Computed values

## mitrofanovite Pt₃Te₄, I_Te (site 1 of 2), 1 in 16
optB88-vdW results
DOS near EF (about ±0.4 eV): 0.367 states/eV per atom

## Ga3Al5P2As6 [R3m], neutral Ga vacancy (site 1 of 3), 48-atom cell
r2SCAN meta-GGA results
average outward displacement of the defect's nearest neighbors: -0.222 Å
greatest distance moved by any host atom: 0.228 Å

## orthorhombic AuCa₂Ga(110) [Amm2], 9.1 Å film
DFT (PBEsol) results
remark: doubtful: this method may have relaxed the cell to another structure than the given one
E_vac − EF: 3.1 eV

## A15 Nb3Al [Pm-3n], Cd substituting for Al, 6.25% Cd
MVS results
DOS near EF (about ±0.4 eV): 1.164 states/eV per atom

## hexagonal Au₃Co₂Hf₃(101̄0) [P6̄2m], 6.0 Å film
r2SCAN meta-GGA results
E_vac − EF: 4.0 eV

## thortveitite-type Ge₂In₂O₇ [C2/m], Fe_In, 1 in 8
BLYP results
theoretical maximum gap around the Fermi energy: 1.281 eV
theoretical HOMO-LUMO energy gap ΔEHL: 1.281 eV
experiment: undoped Ge2In2O7 (C2/m): band gap = 4.43 eV

## monoclinic In₂S₂Se₃ [Cm]
DFT-LDA results
remark: doubtful: it includes the strain energy of another functional's geometry
mixing energy relative to In₂Se₅ and In₂S₅ in the C2/m structure: 17.29 meV/atom

## InGaN2 [Amm2], neutral N vacancy (site 3 of 5), 32-atom cell, from the pure elements
PET-OMat-S (machine-learned potential) results
formation enthalpy: 0.9 eV

## hexagonal Cu₂GeLa₂Sn [P6̄m2], neutral Vac_La, 24-atom cell
r2SCAN+SOC results
remark: doubtful
DOS near EF (about ±0.4 eV): 0.541 states/eV per atom

## tetragonal Al₂Ti [I4/mmm], Hg_Al, 1 in 18
PET-MAD-S 1.6 (machine-learned potential) results
ΔE_sub: 1.1 eV

## monoclinic AuBi₆Pt [C2/m], neutral Vac_Pt, 32-atom cell, from the pure elements
optB88-vdW results
remark: doubtful: it includes the strain energy of another functional's geometry
formation enthalpy: 0.4 eV

## hexagonal AuCoS₂ [P6₃/mmc], Ir_Co, 1 in 8
r2SCAN meta-GGA results
theoretical maximum gap around the Fermi energy: 0.647 eV
theoretical HOMO-LUMO energy gap ΔEHL: 0.647 eV

## TaWCo4 [P63mc], (10-10) surface, 4.0 Å film
DFT (PBEsol) results
magnetization M: 0.4 μ_B/atom

## In4P3As, (11-20) film, about 10 Å thick ({110} on the underlying cubic axes)
r2SCAN+D4 results
conduction band minimum below the vacuum level: 4.0 eV

## tetragonal CuN₂P [I4̄2d], Be_Cu, 1 in 8
HSE06 hybrid DFT results
theoretical maximum gap around the Fermi energy: 2.573 eV
theoretical HOMO-LUMO energy gap ΔEHL: 0.000 eV

## Hf2NiZnN [P4/nmm], (100) surface, 6.8 Å film
DFT (PBEsol) results
DOS near EF (about ±0.2 eV): 0.618 states/eV per atom

## tetragonal AuLa₂Pt₂ [P4/mbm], neutral Vac_La, 30-atom cell, from the pure elements
HSE06 hybrid DFT results
remark: doubtful: it includes the strain energy of another functional's geometry
formation enthalpy: 3.9 eV

## rhombohedral Rh₂Ta₃V₃(101̄0) [R32], 8.0 Å film
DFT (PBEsol) results
surface energy γ: 3.1 J m-2

## trigonal CoRh₂ [P3̄m1]
mBEEF results
remark: doubtful: it includes the strain energy of another functional's geometry
ΔHf: 0.0 eV per atom

## monoclinic AsIrTe(001) [P2₁/c], 12.4 Å film
DFT (PBEsol) results
valence band maximum below the vacuum level: 4.8 eV

## monoclinic P₂TaTi [Pc]
DFT (PBEsol) results
DOS near EF (about ±0.4 eV): 0.662 states/eV per atom
mixing energy relative to TiP and TaP in the I41md structure: 1.710 meV/atom

## monoclinic Ge₂Ni₂Pd [Pm]
DFT (PBEsol) results
ΘD (elastic): 324.1 K

## BaPdGa6 [P4/mmm], neutral Ga-on-Pd antisite, 32-atom cell
HSE06 hybrid DFT results
DOS near EF (about ±0.4 eV): 0.233 states/eV per atom

## hexagonal Ca₂Ga₃Ru(101̄0) [P6₃/mmc], 14.2 Å film
MS-B86bl results
DOS near EF (about ±0.2 eV): 0.579 states/eV per atom

## B-O₅Ta₂, Bi_Ta, 1 in 8
DFT (PBEsol) results
ΔE_sub: 7.7 eV

## rhombohedral CdS₃Se₃Zn₅ [R3], neutral Vac_S (site 1 of 3), 24-atom cell
DFT (PBEsol) results
theoretical maximum gap around the Fermi energy: 1.425 eV
theoretical HOMO-LUMO energy gap ΔEHL: 1.425 eV

## alpha-O₆SrTa₂, Re_Ta, 1 in 8
r2SCAN meta-GGA results
total spin moment ms of the cell: 2 μB

## monoclinic Br₉CsHf₂ [P2/c], Te_Br (site 2 of 5), 1 in 36
vdW-DF-cx results
total spin moment ms of the cell: 1 μB
maximum spin magnetic moment on a single atom: 0.831 μB

## rhombohedral AsCdSbSn(112̄0) [R3m], 4.4 Å film
DFT (PBEsol) results
surface energy γ: 0.4 J m-2

## rhombohedral S₃Sr₄ [R3̄m]
DFT (PBEsol) results
ΔHf: -1.9 eV per atom

## CaPtZnAl2 [I4mm], (100) surface, 12.4 Å film
DFT (PBEsol) results
surface energy γ: 1.3 J m-2

## tetragonal Ga₁₁Ti₄Zn [P4mm]
SevenNet-l3i5 (machine-learned potential) results
ΔHf: -0.4 eV per atom